Computed values

Q: What does HSE06 on r²SCAN geometries give for an O atom (bonded to 2 Ga and 1 Zn; 2.82 Å from the defect) at interstitial H (charge -1; as H on metal; nearest metals Ga at 1.8 Å, Zn at 1.8 Å, Zn at 2.8 Å, In at 2.9 Å and Ga at 3.1 Å) in amorphous InGaZnO_x (In/Ga/Zn molar ratio 1/3/2) (remark: such values missed their lab check; a learned potential made the glass; usually not the lowest form at this charge)?
A: The ¹⁷O C_Q is 4.67 MHz.

Q: What does transition-state theory on rev-vdW-DF2//r²SCAN+rVV10 give for the reaction GeH3C4H9(g) → GeH2C4H9* + H* (dissociative adsorption; GeH2C4H9 goes to the Si adatom and H to the Si rest atom) at an adatom and the nearest rest atom (bare Si and bare Si) on clean Si(111)-(2×2) with adatoms (1.54 nm² cell) (remark: r2SCAN+rVV10 missed its lab check on barriers; a barrierless path may exist; a lower path may exist)?
A: The log10[k(400 °C)/s⁻¹], starting from the adsorbed state is 7.5, the log10[k(600 °C)/s⁻¹], starting from the adsorbed state is 8.7, the log10[k(800 °C)/s⁻¹], starting from the adsorbed state is 9.4 and the log10[k(1000 °C)/s⁻¹], starting from the adsorbed state is 9.9.

Q: What does HSE06 on r²SCAN+rVV10 geometries give for K-doped antipolar orthorhombic Pbca HfO$_2$ with 6.25% K on the cation sites and 4.69% charge-compensating O vacancies on the O sites (stress-free, one quasi-random Hf30K2O61 cell) (remark: not checked against measurements; the polar phase is strongly distorted)?
A: The E − E_Pca2_1 is -27.0 meV per formula unit.

Q: What does r²SCAN ΔSCF on r²SCAN+rVV10 geometries give for a surface O atom (bonded to Si, and to Ti of the adsorbate; level with the adsorbate-free surface's top heavy atom) beside the adsorbed product of the step O-H* + Ti(NMe2)4 → O-Ti(NMe2)3* + HNMe2 on Si$_{0.5}$Ge$_{0.5}$(100) passivated with OH on the Si end and H on the Ge end of every dimer, switching sides from one dimer to the next in the row (coverage 0.82 per nm²) (remark: its lab check passed, but had no case like this; one random arrangement of the alloy; the product may have lower forms)?
A: The E$_B$(O 1s) (adsorbate-free surface E$_{vac}$ = 0, calibrated to one experimental line) is 534.74 eV.

Q: What does TASK on r²SCAN geometries give for Si (Fd-3m) with Zn on 0.781% of the Si sites (3.9×10²⁰ cm⁻³) (periodic array of neutral dopants, at the undoped r2SCAN lattice, no spin-orbit coupling) (remark: not checked against measurements; its carriers are neither clearly free nor bound; the valence band edge is ill-defined)?
A: The calculated average minority-spin in-gap impurity band energy relative to the VBM is 0.12 eV, the calculated lower edge of the minority-spin impurity band in the gap relative to the VBM is 0.02 eV, the calculated top of the spin-down (minority) in-gap impurity band, referenced to the valence band top is 0.26 eV, the filling fraction of the minority-spin dopant-induced band in the bandgap is 30 %, the proportion of the impurity-induced minority-spin gap states residing on zinc is 12 % and the weight of the minority-spin in-gap impurity band on the neighbors of Zn is 22 %.

Task: estimate the G0W0@ωB97X-D3(BJ)//ωB97X-D3(BJ) result for gaseous In(SH)3 (name: tris(sulfanyl)indium) (remark: not checked against measurements).
Answer: binding energy of occupied level 8 counted down from the HOMO, degenerate levels counted once 22.6 eV, binding energy of occupied level 9 counted down from the HOMO, degenerate levels counted once 25.3 eV and binding energy of occupied level 10 counted down from the HOMO, degenerate levels counted once 25.4 eV

Task: estimate the DD-PBE0 on HSE06 geometries result for the $\mathrm{Li_{Ga}}$-$\mathrm{Ge_{Ga}}$ complex in wurtzite gallium mononitride (charge 0, spin 1/2, about Cs symmetry, nucleus: Ga with 4 N at 1.93 to 1.95 Å, 1.94 Å from the atom with the most spin).
Answer: nuclear quadrupole coupling constant (NQCC) of gallium-69 13.8 MHz and Voronoi spin population of the atom -0.004 electrons

Task: estimate the transition-state theory on PBEsol with r²SCAN+rVV10's prefactor result for a single Pd adatom on two layers of pseudomorphic Pd on Mo(110) (remark: not checked against measurements; the adatom is partly embedded, or the surface buckles under it; probably depends on the cell's size; the added element's arrangement is assumed; the prefactor is assumed, and may be tenfold off).
Answer: single-path rate of place exchange between adatom and surface atom at 25 °C 7.2e-06 s⁻¹, single-path rate of place exchange between adatom and surface atom at 100 °C 0.025 s⁻¹, single-path rate of place exchange between adatom and surface atom at 250 °C 270 s⁻¹ and single-path rate of place exchange between adatom and surface atom at 400 °C 46000 s⁻¹

Task: estimate the rev-vdW-DF2 result for CH$_2$OH on the Ru(10$\bar{1}$5) surface at a 2,3-dimethyl-1,3-butadiene precoverage of 1.2 molecules nm⁻² (1.69 nm² cell, dmbd: 2,3-dimethylbutadiene).
Answer: sum of net atomic Bader charges over the adsorbate -0.24 e, work function shift upon adsorption -0.06 eV and highest harmonic wavenumber of the adsorbate 3298 cm⁻¹

Q: What does r²SCAN+rVV10 + harmonic transition-state theory on rescaled rev-vdW-DF2 geometries and vibrations give for inward diffusion of P at the Mo/Si-terminated tetragonal MoSi2(110) surface (1.9 P atoms/nm², from its most stable site on the surface to that 2.15 to 4.3 Å deep) (remark: not checked against measurements; a lower route may have been missed; the saddle leads to a state with a displaced host atom)?
A: The log₁₀[k(200 °C)/s⁻¹] is -68.2, the log₁₀[k(300 °C)/s⁻¹] is -54.1 and the log₁₀[k(400 °C)/s⁻¹] is -44.3.

Task: estimate the PBEsol on HSE06 geometries result for the $\mathrm{H_{i}}$-$\mathrm{Si_{Ga}}$ complex in cubic gallium monoarsenide (charge +1, spin 1/2, about C3v symmetry, nucleus: Ga with 4 As at 2.44 to 2.46 Å, 5.88 Å from the atom with the most spin, mean of 3 alike) (remark: this charge is never the stable one).
Answer: Voronoi spin population of the atom 0.014 electrons

Task: estimate the r²SCAN+rVV10 result for a 6-atom zinc cluster on the bare (0001) face of β-Si$_3$N$_4$ (lowest flat-lying form) (remark: the surface is metastable, as it has a lower form; the flat form isn't level).
Answer: shortest intracluster Zn–Zn distance 2.47 angstrom, closest contact with a surface N atom 1.93 angstrom, sum of the Bader charges of the cluster atoms 2.72 e, net Hirshfeld spin moment of the cluster 0.0 Bohr magnetons and adhesion energy relative to the free cluster frozen in its supported geometry (positive = bound) 11.20 eV

Q: What does HSE06 (relaxed in HSE06) + transition-state theory with r²SCAN prefactors give for H interstitial in amorphous In-Ga-Zn-O (In:Ga:Zn = 3:1:2) (168-atom sample no. 2) (remark: a learned potential made the glass; the activation energy is too high, to judge by measurements)?
A: The log10 D (cm²/s) at 100 °C, q = +1 is -20.3, the log10 D (cm²/s) at 200 °C, q = +1 is -16.4, the log10 D (cm²/s) at 300 °C, q = +1 is -13.8 and the log10 D (cm²/s) at 400 °C, q = +1 is -11.9.

Q: What does HISS give for a nitrogen dangling bond with two Ga neighbours and one Al neighbour plus an added F atom, near the interface of Si$_3$N$_4$ grown on the polar faces of Al$_{0.25}$Ga$_{0.75}$N (1.0 Å into the Al0.25Ga0.75N from interface 2, the N face, (000-1), of Al0.25Ga0.75N against Si3N4) (remark: one site in one model; the defect moves or rebonds away from this site; the site was built around H, so may be tight; a lower structure may be missing; the passivant doesn't stay bonded at the defect; its depth differs with its charge; not checked against measurements)?
A: The reaction energy ΔE of passivation by atom exchange with F$_2$ molecules, for a Fermi level in the middle of the Al$_{0.25}$Ga$_{0.75}$N band gap (ΔE < 0 if exothermic) is -2.77 eV and the reaction energy of passivation by HF with 1/2 H$_2$ released (negative if exothermic), E$_F$ at mid-gap of Al$_{0.25}$Ga$_{0.75}$N is 0.27 eV.

Task: estimate the r²SCAN+rVV10 result for the band of the O-H stretch of hydrogen-bonded OH bonded to Si (one mode per cell) at the reacting site after the step O-H* + (O)2Hf(C5H5)(NMe2)* → (O)3Hf(C5H5)* + HNMe2 (earlier: HfCp(NMe2)3 binds at O-H and loses NMe2 as HNMe2, then the grafted group loses NMe2 as HNMe2 to another O-H) on amorphous SiO2 with 4.1 OH per nm² (1.5 nm² cell) (remark: such values missed their lab check in r2SCAN+rVV10; one small patch, and a learned potential made the glass; the product may have lower forms; rough for a hydrogen-bonded group).
Answer: anharmonicity-corrected wavenumber (Morse model) 3456 cm⁻¹

Task: estimate the PBEsol at r²SCAN's lattice result for the $\mathrm{H_{i}}$-$\mathrm{Na_{Cd}}$ complex in zinc-blende cadmium(II) telluride (charge 0, C3v symmetry, local vibrational mode: the 2nd highest of 4, a bend or wag of H across its bond to Te, 2-fold degenerate).
Answer: vibrational wavenumber in the harmonic approximation using a cell with 64 sites and a single k point 371 cm⁻¹

Task: estimate the LAK ΔSCF on r²SCAN geometries result for an In atom (neighbours O at 2.11, 2.16, 2.18 and 2.22 Å; H at 1.76 Å; nearest metal In at 3.09 Å; 1.76 Å from the defect) at an O vacancy with one H 2.3 Å away (charge -1; as H on metal; the missing O was bonded to 3 In; the metals nearest to the vacant site are In at 1.5 Å, In at 1.9 Å, In at 2.3 Å, In at 3.1 Å and In at 3.5 Å) in amorphous InGaZnO_x (In/Ga/Zn molar ratio 10/1/1) (remark: not checked against measurements; a learned potential made the glass; it may ionize in a larger cell; metals trap two of the electrons, and in HSE06 such forms are almost never as stable as charge +1; without the cell's charged background, about 0.2 eV higher per unit of positive charge).
Answer: In 3d XPS binding energy shift vs. the mean over In atoms in the defect-free film -0.19 eV

Task: estimate the harmonic transition-state theory on r²SCAN+rVV10//rev-vdW-DF2 result for the reaction HMe-amd* → Me-amd* + H* on Co(0001) (HMe-amd: N,N'-dimethylacetamidine, Me-amd: N,N'-dimethylacetamidinate) (remark: the same calculation in rev-vdW-DF2 missed its lab check on barriers).
Answer: decadic logarithm of the forward rate coefficient in s⁻¹ at 200 °C 8.6, decadic logarithm of the forward rate coefficient in s⁻¹ at 300 °C 9.6, decadic logarithm of the forward rate coefficient in s⁻¹ at 400 °C 10.3, log₁₀(k_−1/s⁻¹), reverse step, per site with θ = 1 for each reacting adsorbate, T = 300 °C 3.2 and log10 of the reactive uptake coefficient per gas-surface collision at T = 300 °C 0.0

Task: estimate the HSE06 ΔSCF on r²SCAN geometries result for an O atom (neighbours Ga at 1.97 Å (which has 5 O), Ga at 2.05 Å (6 O), In at 2.33 Å (6 O), In at 2.33 Å (6 O)) in amorphous indium gallium oxide with an atomic In:Ga ratio of 3:1 (defect-free, quenched sample 6) (remark: not checked against measurements; a learned potential made the glass).
Answer: O 1s XPS binding energy shift vs. the mean over O atoms in the defect-free film -0.47 eV

Task: estimate the RPBE + harmonic transition-state theory on rescaled r²SCAN geometries and vibrations result for I migration by the interstitial mechanism in NiSi [Pnma] (at rest I takes a site of Si and pushes that atom out, in the fastest direction, along [010], under 1 bar of I2, as if the solution stayed dilute and no compound formed) (remark: not checked against measurements; the lowest interstitial has a host atom off its site, which may take a high barrier to reach; the small cell strains the interstitial, raising its energy; the small cell strains the saddle, raising its energy; one saddle of the network is mostly a move of host atoms, with an assumed prefactor).
Answer: log10 permeability in atoms/(m·s) at 100 °C -96.7, log10 permeability in atoms/(m·s) at 400 °C -46.0 and log10 permeability in atoms/(m·s) at 800 °C -22.4

Task: estimate the HSE06 on r²SCAN+rVV10 geometries result for layered hexagonal (held flat) AlN with Ca on 8.33% of the cation sites and Hf on 8.33% of the cation sites (clamped to the wurtzite phase's (0001) plane at +3% biaxial strain, one quasi-random Al40Ca4Hf4N48 cell) (remark: not checked against measurements).
Answer: energy relative to the wz film 180.8 meV per formula unit

Q: What does r²SCAN + transition-state theory with a kT/h prefactor give for a regular As-As bond near the interface of Al2O3 on As-terminated GaAs(001) (1.0 Å into the GaAs from interface 1, the upper As-terminated (001) face of GaAs against Al2O3, total charge 0, reaction: As-As + NH3 → As-NH2 + H-As) (remark: one path at one site in one model; not checked against measurements)?
A: The log10(k$_f$/s⁻¹) with zero-point energy correction at 125 °C is -10.3 and the log10(k$_f$/s⁻¹) with zero-point energy correction at 400 °C is -0.6.

Q: What does DD-PBE0 on HSE06 geometries give for $\mathrm{Ru_{Ti}}$ in rutile titanium(IV) oxide (charge +1, spin 3/2, about D2h symmetry, nucleus: Ti with 6 O at 1.93 to 2.02 Å, 3.59 Å from the atom with the most spin, mean of 4 alike)?
A: The Voronoi spin population of the atom is 0.008 electrons.

Task: estimate the RPBE on r²SCAN geometries result for $\mathrm{Ca_{Si}}$ in RuSi (ruthenium monosilicide) [Pm$\bar{3}$m] (rich limits set by the pure elements or spontaneous vacancies, ignoring other compounds) (remark: not checked against measurements; may not be converged with the cell's size).
Answer: Ca impurity formation energy in the Ru-rich limit, referenced to bulk Ca 1.06 eV and Ca impurity formation energy in the Si-rich limit, referenced to bulk Ca 1.53 eV